HfSiC2 [R3m, rhombohedral] / LDA / length of lattice vector a 3.260 Å / lattice parameter c 16.61 Å
Hf3Zr2S5Te5 [P3m1, trigonal] / r²SCAN+D3(BJ) / length of lattice vector a 3.790 Å / lattice parameter c 31.84 Å
LaYAlGaO6 [R3, rhombohedral], substitutional Cd impurity at the Al site (Cd_{Al}), 1 of 4 replaced / PBE / length of lattice vector a 5.533 Å / lattice parameter c 13.51 Å / average bond length at the dopant site (6 nearest neighbors) 2.199 Å / volume change per atom 5.071 %
PdNiGe2 [Pmn21] / r2SCAN / length of lattice vector a 3.523 Å / unit cell dimension b 5.553 Å / lattice parameter c 6.056 Å / theoretical density 8.700 g/cm^3 / avg. NN distance r_NN 2.413 Å / minimum atomic pair distance r_min 2.402 Å
CrBO3 [R-3c, rhombohedral], substitutional Co impurity at the Cr site (Co_{Cr}), 1 of 8 replaced / PBEsol / length of lattice vector a 4.551 Å / lattice parameter c 14.09 Å / average bond length at the dopant site (6 nearest neighbors) 1.939 Å / volume change per atom -1.278 %
In5As4Sb [I-4, tetragonal] / PBE / length of lattice vector a 9.921 Å / lattice parameter c 6.282 Å
NaH6TeO6F [R3, rhombohedral] / PBE / length of lattice vector a 6.116 Å / lattice parameter c 13.50 Å
ZrTiN2 [R-3m] / LDA / length of lattice vector a 3.084 Å / lattice parameter c 15.06 Å